Computed values

Calculations on AsCoCsO4 [Pna21, #33] with PBE+U yield a maximum site-projected spin moment of 2.690 Bohr magnetons.
With LDA, we obtain for Pb2AlTaO6 [P4/mmm] a formation energy per atom of -2.53 eV/atom.
Calculations on GeO4Sn [Pnc2, #30] with HSE03 yield a calculated bandgap energy of 2.93 eV.
With PBEsol, we obtain for Nb2S5 [I4/mmm] an atomic volume of 33.7 Å3/atom.
With PW91, we obtain for gadolinium copper oxide (Gd2CuO4) [I4/mmm, #139] a net magnetization of 1.99 μ_B/atom.
Calculations on cubic double perovskite barium yttrium niobate with r²SCAN yield a lowest Γ-point phonon frequency excluding acoustic modes (imaginary reported as negative) of -77.65 cm^-1.
With PET-MAD-S 1.6 (machine-learned potential), we obtain for In4PAs3 [P-4m2] a formation energy per atom of -0.38 eV/atom.
Calculations on zinc-blende GeSi [F-43m, #216] with GFN1-xTB (tight binding) yield a calculated bandgap energy of 0.34 eV. Experiment gives Si0.5Ge0.5 (alloy, amorphous) an optical gap of 1.45 eV (film, hydrogenated a-Si,Ge:H, about 50 at.% Ge, glow discharge, Tauc plot).
With PBE, we obtain for Cl8CoLi6 [Fm-3m, #225] (-3.6% biaxial strain in the (001) plane) a density ρ of 2.426 g/cm^3, a mean NN distance of 2.459 Å, a smallest first-neighbour distance of lithium of 2.480 Å, a maximum distance from Li to its first-shell neighbors of 2.672 Å and a lattice strain perpendicular to the (001) planes of 3.804 %.
Calculations on NbS8Ti2V [Pmmm, #47] (+4.5% shear strain between [010] and [100]) with LDA yield a net magnetization of 0.00 μ_B/atom.
With PET-MAD-S 1.6 (machine-learned potential), we obtain for CdHg2MgSe4 [Pmm2, #25] a K_0 of 47 GPa.
With GW (G0W0@PBE), we obtain for GeSeSnTe [Pm, #6] (+1.6% uniaxial strain along [010]) a calculated bandgap energy of 0.51 eV.